Calculated properties

CsYCdBr₆ [No. 149] was studied in DSH, where its calculated largest spacing between adjacent energy levels near the Fermi level equals 6.565 eV and its calculated E_LUMO − E_HOMO equals 6.565 eV.

Within HSE03+SOC, the Se_S defect in LiCNS [No. 62] (1 out of 16) is found to have a calculated largest spacing between adjacent energy levels near the Fermi level of 4.453 eV and a calculated E_LUMO − E_HOMO of 4.453 eV.